Within MACE-MPA-0 (machine-learned potential), PbGe3O8 in R-3 (remark: doubtful: the cell and its end members may not have kept one structure) is found to have an energy of mixing from PbO2 and GeO2 in the Pa-3 structure of -17.83 meV/atom.